DFT results

1. MoTe2, two-dimensional crystal: DFT-PBEsol electron affinity 3.8 eV
2. As2Te3, sheet, +0.75% uniaxial strain along a shortest lattice vector: DFT-PBE electron affinity 4.0 eV